{"formula": "Hf2PdAl3", "sg": "P63/mmc", "case": "neutral aluminum-on-hafnium antisite, cell size N_atoms = 36", "xc": "HSE", "density of states N(E) averaged over approximately E_F ± 0.4 eV [states/eV per atom]": 0.525}
{"formula": "(101)-oriented La5In3 surface", "sg": "I4/mcm", "case": "5.5-Å-thick slab", "xc": "HSE", "WF [eV]": 2.91}
{"formula": "Nb2WCN2", "sg": "P-6m2", "xc": "r²SCAN", "lattice parameter a [Å]": 2.944, "length of lattice vector c [Å]": 8.654, "ρ [g cm⁻³]": 10.47, "mean distance to the closest neighbouring atom [Å]": 2.187, "minimum interatomic distance [Å]": 2.154}
{"formula": "LaPt2Zn4", "sg": "P42/mnm", "case": "(001) surface, 10.5 Å film", "xc": "r2SCAN+SOC", "WF [eV]": 3.98}
{"formula": "(0001)-oriented RuRh3 surface", "sg": "P63/mmc", "case": "8.6-Å-thick slab", "xc": "r²SCAN", "WF [eV]": 5.20}
{"formula": "SnGe4Si", "sg": "Pm", "case": "Pb substituting for Sn (next to 3 Ge and 1 Si), 1 in 4", "xc": "rev-vdW-DF2", "remark": "doubtful: it includes the strain energy of another functional's geometry", "substitution energy E_sub [eV]": 0.62}
{"formula": "Ni5Pt3Pd6Al2", "sg": "C2", "xc": "HSEsol", "remark": "doubtful", "density of states N(E) averaged over approximately E_F ± 0.4 eV [states/eV per atom]": 0.310}
{"formula": "PtCu5", "sg": "C2/m", "xc": "r²SCAN", "ΔH_f [eV per atom]": -0.08}
{"formula": "Ba11Sr3", "sg": "C2/m", "xc": "GGA-PBEsol", "density of states N(E) averaged over approximately E_F ± 0.4 eV [states/eV per atom]": 1.720}
{"formula": "LuTaO4", "sg": "P21/c", "case": "neutral Lu vacancy, 48-atom cell, from the pure elements", "xc": "PET-OMat-S (machine-learned potential)", "defect formation energy [eV]": 13.44}
{"formula": "(10-10)-oriented HfIrIn surface", "sg": "P-62m", "case": "8.8-Å-thick slab", "xc": "r2SCAN+SOC", "WF [eV]": 4.24}
{"formula": "Er4Co4BC3", "sg": "Fmmm", "xc": "GGA-PBEsol", "ΔH_f [eV per atom]": -0.19}
{"formula": "ordered In0.25Al0.75P0.75Sb0.25", "sg": "R3m", "case": "neutral aluminum-site vacancy (next to 1 P and 3 Sb), cell size N_atoms = 32", "xc": "r2SCAN+rVV10", "remark": "doubtful", "total magnetization of the cell [μB]": 1.074}
{"formula": "Ti3MoAl2", "sg": "P-3m1", "case": "neutral aluminum-site vacancy, cell size N_atoms = 54", "xc": "r²SCAN", "greatest distance moved by any host atom [Å]": 0.278}
{"formula": "ScRhNiZn", "sg": "F-43m", "case": "Fe substituting for Ni, 1 in 8", "xc": "r²SCAN", "lattice parameter a [Å]": 6.087, "doped-site bond distance d_avg, averaged over the 8 nearest neighbours [Å]": 2.606, "change in average atomic volume [%]": -0.123}
{"formula": "WAs2", "sg": "C2/m", "case": "chromium dopant on a tungsten site, 1 of 12 replaced", "xc": "r²SCAN", "lattice parameter a [Å]": 9.090, "lattice parameter b [Å]": 3.363, "length of lattice vector c [Å]": 7.682, "doped-site bond distance d_avg, averaged over the 11 nearest neighbours [Å]": 2.823, "change in average atomic volume [%]": 0.031}
{"formula": "WAu9Sn2", "sg": "R3", "case": "far configuration", "xc": "HSE", "density of states N(E) averaged over approximately E_F ± 0.4 eV [states/eV per atom]": 0.398}
{"formula": "Sc4Au3In", "sg": "R-3m", "case": "(11-20) surface, 12.0 Å film", "xc": "r²SCAN", "density of states N(E) averaged over approximately E_F ± 0.2 eV [states/eV per atom]": 0.752}
{"formula": "Ag4Sn2Se5", "sg": "C2/m", "case": "antimony dopant on a tin site, 1 of 6 replaced", "xc": "r²SCAN", "lattice parameter a [Å]": 7.293, "lattice parameter b [Å]": 4.210, "length of lattice vector c [Å]": 18.38, "doped-site bond distance d_avg, averaged over the 6 nearest neighbours [Å]": 2.919, "change in average atomic volume [%]": 0.519}
{"formula": "(110)-oriented Pb3S2I2 surface", "sg": "C2/m", "case": "12.3-Å-thick slab", "xc": "WC", "remark": "doubtful: it includes the strain energy of another functional's geometry", "surface energy [J/m²]": 0.22}
{"formula": "(100)-oriented AgCuHgSiS4 surface", "sg": "I-4", "case": "11.0-Å-thick slab", "xc": "GGA-PBEsol", "WF [eV]": 5.46}
{"formula": "PdNb2Te5Se", "sg": "Cm", "xc": "r²SCAN", "remark": "doubtful: it includes the strain energy of another functional's geometry", "mixing enthalpy with respect to C2/m PdNb2Se6 and C2/m PdNb2Te6 [meV atom⁻¹]": 5.205}
{"formula": "LaRhGa4Ge2", "sg": "P4/mmm", "xc": "LDA", "average volume per atom [Å³/atom]": 18.2}
{"formula": "(110)-oriented YScCu2 surface", "sg": "P4/mmm", "case": "4.7-Å-thick slab", "xc": "GGA-PBEsol", "WF [eV]": 3.29}
{"formula": "Zn6S4SeTe", "sg": "Cm", "xc": "LMBJ", "computed widest band gap in the vicinity of the Fermi level [eV]": 2.369, "computed energy gap between occupied and unoccupied states [eV]": 2.369}
{"formula": "BaAu3Ge", "sg": "P4/nmm", "xc": "r²SCAN", "ΔH_f [eV per atom]": -0.58}
{"formula": "W2RhCo", "sg": "I4/mmm", "case": "vanadium dopant on a tungsten site, 1 of 16 replaced", "xc": "HISS", "density of states N(E) averaged over approximately E_F ± 0.4 eV [states/eV per atom]": 0.389}
{"formula": "Mg3Y3Au2Ga", "sg": "P-62m", "case": "neutral yttrium-site vacancy, cell size N_atoms = 27", "xc": "mBEEF", "density of states N(E) averaged over approximately E_F ± 0.4 eV [states/eV per atom]": 0.651}
{"formula": "β-Co2As2O7", "sg": "C2/m", "case": "(110) surface, 14.9 Å film", "xc": "r2SCAN+rVV10", "remark": "doubtful: the cells may differ in a second way, such as a distortion that only some of them made, so their differences needn't come from the stated change", "electron affinity [eV]": 4.79}
{"formula": "Na2GaI3", "sg": "Immm", "case": "sulfur dopant on an iodine site (site 2 of 2), 1 of 27 replaced", "xc": "GGA-PBEsol", "total magnetization of the cell [μB]": 0.962, "highest spin moment of any atom [μB]": 0.092}
{"formula": "(010)-oriented ordered Mg0.4Cd0.6S0.4Se0.6 surface", "sg": "Cm", "case": "4.2-Å-thick slab", "xc": "HSE", "E_vac − E_VBM [eV]": 6.72}
{"formula": "Ba3IrO6", "sg": "C2/m", "xc": "GGA-PBEsol", "remark": "not the ground state", "ΔH_f [eV per atom]": -2.08}